compound & case & theory & remark & result \\
\hline
hexagonal BN & Si_B–Si_B, at the measured lattice, charge 0, atom: Si with 4 N at 1.64 to 1.95 Å, part of the defect & DFT-r2SCAN & - & ground-state q_Bader(Si) 3.05 e \\
bare (0001) β-Si3N4 & surface Si atom (bonded to 3 N, and to I of the adsorbate; 0.3 Å below the adsorbate-free surface's top heavy atom) beside reacted SiH2I2 (split into H2ISi (on N and Si) and I (on Si)), 0.67 nm⁻² coverage & r2SCAN on r2SCAN+rVV10 geometries & the surface is metastable, as it has a lower form; other products may be lower & Bader atomic charge q(Si) in the electronic ground state 2.85 e; Bader charge on core-ionised Si, counting the hole's positive charge 2.52 e \\
monoclinic HfO2 & Cu_i–Si_Hf, charge -1, atom: Si with 3 O at 1.68 to 1.73 Å and 1 Cu at 2.16 Å, part of the defect & DFT-r2SCAN & - & ground-state q_Bader(Si) 2.12 e \\
bare CoSi2(111), ending in a Si-Co-Si trilayer & surface Si atom (bonded to 3 Co and 2 Si, and to In of the adsorbate; level with the adsorbate-free surface's top heavy atom; one of 2 alike) beside reacted InMe3 (split into CH3In (on Co and Si), CH3 (on Co and Si) and CH3 (on Si)), coverage 0.91 per nm² & r2SCAN on r2SCAN+rVV10 geometries & other products may be lower & Bader atomic charge q(Si) in the electronic ground state 0.35 e; Bader charge on core-ionised Si, counting the hole's positive charge -0.54 e \\